Calculated properties

C8H7ClO3 (#4) was studied in r2SCAN+rVV10, where its avg. Bader charge (C) equals 0.28 e, its avg. Bader charge (H) equals 0.24 e, its avg. Bader charge (O) equals -1.22 e and its avg. Bader charge (Cl) equals -0.26 e.
Within r²SCAN, TaNi12Ge3 (#123) is found to have an avg. Bader charge (Ta) of 1.37 e, an avg. Bader charge (Ni) of -0.16 e and an avg. Bader charge (Ge) of 0.19 e.
Mg6Ni16Ge7 (Fm-3m) was studied in r²SCAN, where its avg. Bader charge (Mg) equals 1.59 e, its avg. Bader charge (Ni) equals -0.47 e and its avg. Bader charge (Ge) equals -0.28 e.
GaMoO3 (C2/c) was studied in r2SCAN+U, where its avg. Bader charge (Ga) equals 1.95 e, its avg. Bader charge (Mo) equals 1.98 e and its avg. Bader charge (O) equals -1.31 e.
Within r2SCAN+rVV10, K2VSeS2 (#2) is found to have an avg. Bader charge (K) of 0.83 e, an avg. Bader charge (V) of 1.46 e, an avg. Bader charge (Se) of -1.01 e and an avg. Bader charge (S) of -1.06 e.
Within r2SCAN+rVV10, NiSnSe4 (#12) is found to have an avg. Bader charge (Ni) of 0.54 e, an avg. Bader charge (Sn) of 1.34 e and an avg. Bader charge (Se) of -0.47 e.
Mo2Pd3Pt2 (#12) was studied in r²SCAN, where its avg. Bader charge (Mo) equals 0.93 e, its avg. Bader charge (Pd) equals -0.22 e and its avg. Bader charge (Pt) equals -0.60 e.
Within r2SCAN+U, Ca2MnSbO6 (#11) is found to have an avg. Bader charge (Ca) of 1.61 e, an avg. Bader charge (Mn) of 1.84 e, an avg. Bader charge (Sb) of 3.06 e and an avg. Bader charge (O) of -1.35 e.
Sc3CoRh2 (#123) was studied in r²SCAN, where its avg. Bader charge (Sc) equals 1.52 e, its avg. Bader charge (Co) equals -1.38 e and its avg. Bader charge (Rh) equals -1.59 e.
Within r2SCAN+rVV10, In2GeSe (I-42d) is found to have an avg. Bader charge (In) of 0.71 e, an avg. Bader charge (Ge) of -0.54 e and an avg. Bader charge (Se) of -0.88 e.
Sc4AlN3 (#194) was studied in r²SCAN, where its avg. Bader charge (Sc) equals 1.73 e, its avg. Bader charge (Al) equals -1.15 e and its avg. Bader charge (N) equals -1.92 e.
Within r²SCAN, MoRhP (#189) is found to have an avg. Bader charge (Mo) of 0.88 e, an avg. Bader charge (Rh) of -0.39 e and an avg. Bader charge (P) of -0.49 e.
Within r²SCAN, Mg2AlSn (#139) is found to have an avg. Bader charge (Mg) of 1.48 e, an avg. Bader charge (Al) of -1.03 e and an avg. Bader charge (Sn) of -1.94 e.
Within r²SCAN, Zr2PbC MAX phase is found to have an avg. Bader charge (Zr) of 1.60 e, an avg. Bader charge (Pb) of -0.94 e and an avg. Bader charge (C) of -2.25 e.
HfTaNb2C4 (#10) was studied in r²SCAN, where its avg. Bader charge (Hf) equals 2.03 e, its avg. Bader charge (Ta) equals 2.03 e, its avg. Bader charge (Nb) equals 1.84 e and its avg. Bader charge (C) equals -1.94 e.
BaV4F12 (#139) was studied in r2SCAN+U, where its avg. Bader charge (Ba) equals 1.71 e, its avg. Bader charge (V) equals 1.92 e and its avg. Bader charge (F) equals -0.78 e.
Rb4RuH6 (#167) was studied in r²SCAN, where its avg. Bader charge (Rb) equals 0.77 e, its avg. Bader charge (Ru) equals 0.21 e and its avg. Bader charge (H) equals -0.55 e.
Within r²SCAN, MnPd2Pt5 (I4/mmm) is found to have an avg. Bader charge (Mn) of 1.14 e, an avg. Bader charge (Pd) of 0.09 e and an avg. Bader charge (Pt) of -0.26 e.
Within r2SCAN+rVV10, Ba12Pd5Cu (#12) is found to have an avg. Bader charge (Ba) of 0.79 e, an avg. Bader charge (Pd) of -1.63 e and an avg. Bader charge (Cu) of -1.38 e.
La2GaSb4 (#115) was studied in r2SCAN+rVV10, where its avg. Bader charge (La) equals 1.49 e, its avg. Bader charge (Ga) equals 0.09 e and its avg. Bader charge (Sb) equals -0.77 e.
Ti2Ta2Ir (#139) was studied in r²SCAN, where its avg. Bader charge (Ti) equals 1.24 e, its avg. Bader charge (Ta) equals -0.35 e and its avg. Bader charge (Ir) equals -1.77 e.
Within r²SCAN, SrPdGa3 (Cmcm) is found to have an avg. Bader charge (Sr) of 1.38 e, an avg. Bader charge (Pd) of -0.92 e and an avg. Bader charge (Ga) of -0.15 e.
Within r²SCAN, Mg10In6Ga (#162) is found to have an avg. Bader charge (Mg) of 1.44 e, an avg. Bader charge (In) of -2.12 e and an avg. Bader charge (Ga) of -1.67 e.
Rb2SbBr5 (I4mm) was studied in r2SCAN+rVV10, where its avg. Bader charge (Rb) equals 0.87 e, its avg. Bader charge (Sb) equals 1.36 e and its avg. Bader charge (Br) equals -0.62 e.
Within r2SCAN+U, FeScF6 (#148) is found to have an avg. Bader charge (Fe) of 2.19 e, an avg. Bader charge (Sc) of 2.29 e and an avg. Bader charge (F) of -0.75 e.
Within r2SCAN+rVV10, La6SnS4 (#63) is found to have an avg. Bader charge (La) of 1.39 e, an avg. Bader charge (Sn) of -1.97 e and an avg. Bader charge (S) of -1.59 e.
ScTiAl4 (#216) was studied in r²SCAN, where its avg. Bader charge (Sc) equals 1.38 e, its avg. Bader charge (Ti) equals 0.87 e and its avg. Bader charge (Al) equals -0.56 e.
FePt4Au (P4/mmm) was studied in r²SCAN, where its avg. Bader charge (Fe) equals 0.87 e, its avg. Bader charge (Pt) equals -0.23 e and its avg. Bader charge (Au) equals 0.05 e.
ZnGeAsP (#160) was studied in r²SCAN, where its avg. Bader charge (Zn) equals 0.63 e, its avg. Bader charge (Ge) equals 0.55 e, its avg. Bader charge (As) equals -0.43 e and its avg. Bader charge (P) equals -0.75 e.
Within r2SCAN+rVV10, MnSbTe4 (C2/m) is found to have an avg. Bader charge (Mn) of 0.87 e, an avg. Bader charge (Sb) of 0.55 e and an avg. Bader charge (Te) of -0.36 e.
Ba2OBr2 (Ibam) was studied in r2SCAN+rVV10, where its avg. Bader charge (Ba) equals 1.52 e, its avg. Bader charge (O) equals -1.42 e and its avg. Bader charge (Br) equals -0.82 e.
Within r²SCAN, Ag4ZnAl7 (#164) is found to have an avg. Bader charge (Ag) of -0.84 e, an avg. Bader charge (Zn) of -0.66 e and an avg. Bader charge (Al) of 0.57 e.